* reaction Al(C2H5)2(dmap)* → Al(C2H5)2* + dmap* on Al/Cu-terminated η2-CuAl(001) (axes b < c < a), dmap: 1-dimethylamino-2-propoxide: harmonic transition-state theory on RPBE//rev-vdW-DF2 (remark: no saddle was found on the path) base-10 logarithm of the forward reaction rate constant in s⁻¹ at 200 °C 6.9, base-10 logarithm of the forward reaction rate constant in s⁻¹ at 300 °C 8.3, base-10 logarithm of the forward reaction rate constant in s⁻¹ at 400 °C 9.3, log10(k_rev/s⁻¹) at 300 °C, per site at unit coverages 8.7, reactive sticking coefficient at 300 °C (log10) -8.9
* amorphous oxide of Ga and Zn in the atomic ratio 1:2, O atom (bonded to 1 Ga and 2 Zn; 2.75 Å from the defect) at interstitial H (charge -1; as H on metal; nearest metals Ga at 1.7 Å, Zn at 1.7 Å, Ga at 2.6 Å, Zn at 2.9 Å and Zn at 3.3 Å): HSE06 on r²SCAN geometries (remark: such values missed their lab check; a learned potential made the glass; usually not the lowest form at this charge) ¹⁷O C_Q 6.15 MHz
* bare AlN(10-10), ordered monolayer of the sulfonic acid C4H10O3S (R-SO3H → RSO3* + H*, R = butyl, H* on a surface anion), 3.24 molecules per nm², 1 per cell: BEEF-vdW on rev-vdW-DF2 geometries (remark: this kind of calculation missed its lab check; such changes were mostly too negative) coating-induced work function change Δφ from the vacuum level shift under flat-band conditions -0.62 eV
* a-As₂Se₃, reaction Se-Se + H2 → Se-H + H-Se of one molecule with one Se-Se bond, at one 2.36 Å bond picked as typical, with the attacked Se bonded to 1 Se and 1 As, and the leaving Se to 1 Se and 1 As at an angle of 97° to the bond, in the product: r²SCAN+rVV10 (remark: a learned potential made the glass) distance of the leaving Se from the Se under attack 3.30 Å, Se···H separation of the attacked centre and the guest molecule's attacking atom 1.49 Å, H(attacking)–H(transferred) distance 4.42 Å, r(leaving Se···transferred H) 1.49 Å
* uncovered (111) face of platinum, N atom (in C2H6N; bonded to 2 C, and to 2 Pt of the surface) of the adsorbed product of the step Ti(NMe2)4 → Ti(NMe2)3* + NMe2*, surface concentration Γ = 0.94 nm⁻²: r²SCAN ΔSCF on r²SCAN+rVV10 geometries (remark: its lab check passed, but had no case like this; the program warned about the relaxation's electronic state; the product may have lower forms) E_B(N 1s) (E_F = 0, calibrated to one experimental line) 398.47 eV
* hydrogen-terminated silicon (111) surface with a single hydrogen atom on every outermost silicon atom, ordered monolayer of the alkene C13H24 (Si-H* + R-CH=CH2 → Si-CH2CH2R*, R = undec-10-enyl), molecular coverage 3.91 nm⁻², 2 per periodic cell: rev-vdW-DF2 (remark: this kind of calculation missed its lab check) d_SAM (top uncoated-surface atom to top adsorbate atom, excl. H) 12.4 Å
* RhSi (Pnma), V_Rh–He complex: r²SCAN+rVV10 on rescaled r²SCAN geometries (remark: not checked against measurements) log10 of the vacancy concentration per host atom required to trap 50% of the He at 100 °C -31.1, log10 of the vacancy concentration per host atom required to trap 50% of the He at 400 °C -17.5, log10 of the vacancy concentration per host atom required to trap 50% of the He at 800 °C -11.2
* LaF₃ surface with (0001) orientation, ligand transfer F* + NbCl5 → Cl* + NbFCl4, which hands Cl to a top La atom (originally bonded to 9 F), surface unit cell of 1.33 nm²: rev-vdW-DF2//r²SCAN+rVV10 (remark: not checked against measurements) ΔE of the deepest bound state found vs. the separated reactants -1.84 eV, ΔE from the most strongly bound state found to the isolated products 1.52 eV
* interstitial H near the interface of amorphous Y2O3 on amorphous SiO2, 5.6 Å into the amorphous Y2O3 from interface 2, bonded to 1 O + 1 Y at charge +1, bonded to 4 Y at charge -2: DFT-HSE06 (remark: one site in one model; shallow levels aren't counted; its depth differs with its charge) energetically favored charge state with the Fermi level at the top of the valence band of amorphous Y₂O₃ 1 e, stable charge state with the Fermi level at the conduction band minimum of a-Y₂O₃ -1 e
* amorphous In-Ga-Zn oxide (In:Ga:Zn = 2:1:3), O atom (bonded to 1 In, 1 Ga and 1 Zn at 1.85 to 2.10 Å), defect-free, quenched sample 7: HSE06 on r²SCAN geometries (remark: such values missed their lab check; a learned potential made the glass) ¹⁷O C_Q 4.34 MHz
* short-circuited metal-insulator-metal stack (metal: Pt(111), insulator: wurtzite Al₀.₆₇Sc₀.₃₃N(0001)), 8 cation planes thick, ordered alloy with zigzag chains of the rarer cation, fcc Pt strained to fit the film, single domain, with 1/3 O added for each outermost cation at its top interface, polarized away from the top interface, at the interface that the polarization points away from: r²SCAN+rVV10 (remark: not checked against measurements; an interface reacted) areal number density of film N to electrode Pt contacts 14.5 per nm², minimum distance between N in the film and Pt in the electrode 1.99 Å, average N(film)–Pt(electrode) contact distance 2.05 Å, areal number density of film Sc to electrode Pt contacts 10.9 per nm², minimum distance between Sc in the film and Pt in the electrode 2.81 Å, average Sc(film)–Pt(electrode) contact distance 3.15 Å
* hydroxylated (1̄11) surface of monoclinic HfO₂ with 2.3 terminal and 2.3 bridging OH groups per nm², Cl atom (bonded to Nb, and to Hf of the surface; Cl-Nb 2.58 Å, Cl-surface Hf 2.81 Å) of intact adsorbed NbCl5, surface concentration Γ = 0.76 nm⁻²: r²SCAN ΔSCF on r²SCAN+rVV10 geometries (remark: its lab check passed, but had no case like this; a bond of the surface opens) Cl 2p3/2 binding energy (referenced to the vacuum level of the adsorbate-free surface, calibrated to one measured line) 203.68 eV
* ruthenium-containing Σ = 7 (321)[1̄11] symmetrical tilt boundary in body-centred cubic Mo, taking the place of molybdenum atoms, 1.08 solute atoms per square nanometre: DFT-r2SCAN smallest distance between an ruthenium atom and any molybdenum atom 2.49 Å, Bader charge on the ruthenium solute -0.95 e, segregation-induced normal expansion of the grain boundary, relative to the undecorated boundary -0.04 Å
* [Cr(NH₃)(H₂O)₅]2+ in water, high-spin octahedral, S = 2: ωB97M-V/SMD//B3LYP-D4 with no outer waters HOMO energy -8.032 eV, energy of the lowest unoccupied molecular orbital (which may be diffuse) 0.316 eV, ΔE_solv (continuum model) -863.4 kJ mol⁻¹, μ (center-of-mass origin) 3.48 D
* thermally driven ALD of nickel on nickel (111) with Ni(C5H7O2)2, CH₃CH₂I and H₂ dosed in that order, doses: 10 Pa for 2 s then 100 Pa for 10 s then 100 Pa for 10 s, with 5 s purges, acac: acetylacetonate: a mean-field microkinetic model on rev-vdW-DF2 (worse than guessing on published processes) (remark: this model missed its lab check; may miss an oxide, with no Hubbard U; the model has no sink for the precursor's carbon, so any that stays limits growth; no growth of Ni, with solid C favoured; that may be false, as this functional puts deposition too far uphill; not yet steady) net growth per cycle (GPC) of Ni at 100 °C 0.00 atoms/nm²
* NbB₂ (P6/mmm), V_Nb–F complex, F coordinated to 1 B, host B in off-lattice positions: DFT-r2SCAN (remark: the real crystal is probably full of vacancies, unlike this ideal one) ħω_min of the three F normal modes (frozen host) 48 meV, F vibrational energy ħω (middle of three modes, frozen host lattice) 50 meV, energy of the highest of the three local vibrational modes of F in a frozen host lattice 87 meV